First-principles data

At the LDA level, ScAlN2 (R3m) (+1.6% uniaxial strain along [1-100], other dimensions held) (remark: doubtful) shows a hole mass (harmonic mean over directions) of 2.148 m_e.